DFT results

DFT-PBEsol gives NaAcSbH (No. 187) (remark: doubtful) a static dielectric constant of 24.

AM05 gives Nb2W (No. 164) a density of states within about 0.4 eV of the Fermi level of 0.952 states/eV per atom.

DFT-r2SCAN gives Sc5AgS8 (F-43m) a lowest optical phonon at the zone centre (negative if imaginary) of 82.25 cm⁻¹, a mean lattice thermal conductivity at 300 K of 2.966 W/(m K) and a mean lattice thermal conductivity at 300 K with a single isotope of each element of 2.973 W/(m K).

PET-MAD-S 1.6 (machine-learned potential) predicts that TiNb5 (No. 12) has a bulk modulus of 119 GPa.

vdW-DF-C09 predicts that AlTe (No. 42) has a formation energy of -0.4 eV per atom.

N12 gives In2AlAsSb2 (P3m1) a lowest optical phonon at the zone centre (negative if imaginary) of 26.20 cm⁻¹.

DFT-HSE06 gives MoFeCoSi (F-43m) a density of states within about 0.2 eV of the Fermi level of 0.411 states/eV per atom, a spin polarisation near the Fermi level of 86.89 %, a shear modulus (Hill average) of 72.41 GPa, a Young's modulus (Hill average) of 195.5 GPa, an elastic constant C11 of 260.6 GPa and an elastic constant C12 of 196.0 GPa.

rev-vdW-DF2 predicts that SrAlGaSe4 (No. 40) has a calculated band gap of 2.3 eV.

DFT-PBEsol gives Ga2Al2As3Sb (No. 42) a transverse speed of sound in a polycrystal of 2.852 km/s and an elastic Debye temperature of 326.3 K.

DFT-PBEsol predicts that LaYO4 (No. 1) has a hole mass (harmonic mean over directions) of 1.409 m_e, a shear modulus (Hill average) of 52.14 GPa, a Young's modulus (Hill average) of 135.1 GPa, a highest zone-centre vibration of the computed cell of 849.9 cm⁻¹, an energy of mixing from LaO2 and YO2 in the Amm2 structure of 12.44 meV/atom and a Poisson's ratio (Hill average) of 0.295.

DFT-r2SCAN gives NaAuPbTe2 (No. 13) a volume of 32 Å³ per atom.

TM gives BeZn2HgTe4 (No. 111) a calculated smallest direct gap of 1.070 eV.